First-principles data

[r2SCAN + spin-orbit coupling] Hf2MnCu in P4/mmm: mL(Hf) with spins along the c direction = -0.074 μB, mL(Cu) with spins along the c direction = 0.012 μB, orbital moment of Hf for a-axis magnetisation = -0.049 μB
[r2SCAN + spin-orbit coupling] Fe2ZrIn in Pmma: mL(Zr) with spins along the c direction = -0.014 μB, Zr orbital moment for magnetization along the b axis = -0.026 μB
[r2SCAN + spin-orbit coupling] tetragonal Ni4RhPt4 in I4/mmm: mL(Ni) with spins along the c direction = 0.038 μB, mL(Rh) with spins along the c direction = 0.057 μB, mL(Pt) with spins along the c direction = 0.111 μB, orbital moment of Ni for a-axis magnetisation = 0.016 μB, orbital moment of Rh for a-axis magnetisation = 0.097 μB, orbital moment of Pt for a-axis magnetisation = 0.113 μB
[r2SCAN + spin-orbit coupling] clinopyroxene LiFeSi2O6 in C2/c: orbital moment of Fe with magnetisation in the [0.04 0 1] direction = 0.014 μB, Fe orbital moment for magnetization along the b axis = 0.013 μB
[r2SCAN + spin-orbit coupling] SrGdCrO4 in I4mm: μ_orb of Gd (spins ∥ [1 −1 0]) = 0.017 μB, mL(Gd) with spins along the c direction = 0.015 μB
[r2SCAN + spin-orbit coupling] Sr3Mn2ZrO9 in P-3m1: mL(Mn) with spins along the c direction = -0.015 μB, orbital moment of Mn for a-axis magnetisation = -0.015 μB
[r2SCAN + spin-orbit coupling] tetragonal Ca2FeIr3Si4 in P-4m2: Fe orbital moment for magnetization along the b axis = 0.081 μB
[r2SCAN + spin-orbit coupling] tetragonal MnFe2Pd9 in P4/mmm: mL(Mn) with spins along the c direction = 0.013 μB, mL(Fe) with spins along the c direction = 0.062 μB, orbital moment of Mn for a-axis magnetisation = 0.013 μB, orbital moment of Fe for a-axis magnetisation = 0.061 μB